First-principles data

| Compound | Space group | System | Method | Remark | Electron affinity χ [eV] | experimental value |
|---|---|---|---|---|---|---|
| tetragonal RbNaS (rubidium sodium sulfide) | #129 | (100) surface, 7.0 Å thick layer | SCAN | - | 1.66 | - |
| trigonal BaOsCoO6 (barium osmium cobalt oxide) | #149 | (11-20) surface, 7.6 Å thick layer | PBEsol | doubtful | 5.27 | - |
| trigonal Nb3TeI7 | #156 | freestanding sheet, 3 layers thick | rVV10 | doubtful | 4.30 | - |
| rhombohedral Na2UI6 (sodium uranium iodide) | #148 | freestanding sheet, 2 layers thick | r2SCAN+D3(BJ) | - | 5.22 | - |
| CrSeBr (chromium selenide bromide) | - | S dopant on a Se site (S_Se) in a sheet, substitution level 1/12 | r2SCAN+rVV10 | - | 5.67 | - |
| monoclinic NbVO5 (niobium vanadium oxide) | #11 | (010) surface, 3.7 Å thick layer | PBEsol+U | - | 4.30 | - |
| (11-20) trigonal SnGeSiO6 surface | #149 | 4.8 Å thick layer | r2SCAN | - | 5.84 | - |
| CaAg2SnS4 | I-42m | (100) surface, 6.1 Å film | PBEsol | - | 3.84 | - |
| MgSb2F8 | - | sheet | HSE06 | - | 1.05 | - |
| (100) orthorhombic Zn3SSeTe surface | #44 | 8.1 Å thick layer | r2SCAN | - | 3.53 | - |
| rhombohedral Sr2PtNiO6 (strontium platinum nickel oxide) | #148 | (11-20) surface, 8.3 Å thick layer | HSE06 | doubtful | 6.02 | - |
| Sr2ScO3Cl | P4/nmm | (100) surface, 10.2 Å film | PBEsol | - | 1.58 | - |
| monoclinic Ga2S3 (gallium(III) sulfide) | #8 | (010) surface, 7.3 Å thick layer | PBEsol | doubtful: the cells may differ in a second way, such as a distortion that only some of them made, so their differences needn't come from the stated change | 3.94 | - |
| (010) monoclinic CdZnSSe surface | #6 | 18.1 Å thick layer | r2SCAN | - | 4.06 | - |
| HgTeCl | P-1 | sheet, 1 layer | r2SCAN+D3(BJ)+SOC | - | 4.04 | - |
| monoclinic Bi2O2Se (bismuth oxyselenide) | #15 | (100) surface, 16.5 Å thick layer | HSE06 | - | 2.71 | - |
| rhombohedral CdI2 (cadmium iodide) | #166 | freestanding sheet, 1L | LDA | - | 3.94 | - |
| WMoS3Se | - | neutral S-on-W antisite (S_W) in a sheet, 36-atom host supercell | HSE06 | doubtful | 4.96 | - |
| rhombohedral SrTiO3 (strontium titanate) | #148 | (11-20) surface, 8.0 Å thick layer | HSE06 | - | 1.52 | SrTiO3 (Pm-3m): electron affinity 3.9 eV |
| MgAg2TiS4 | I-4 | (100) surface, 14.1 Å film | HSE06 | - | 4.35 | - |
| K2CaBr4 | - | (100) film, about 12 Å thick (on the ordered crystal's own axes), with I for the outermost Br | HSE06 | - | 1.69 | - |
| Ca3W2N6 | I4/mmm | (101) surface, 7.6 Å film | HISS+SOC | doubtful: this k-mesh is coarse for a metal | 3.03 | - |
| FeSb2O6 | - | (100)-oriented film, ~9 Å thick, outermost O replaced by Se | LDA | - | 5.44 | - |
| monoclinic RbAgHgTe2 (rubidium silver mercury telluride) | #12 | (100) surface, 13.7 Å thick layer | mBEEF | - | 3.64 | - |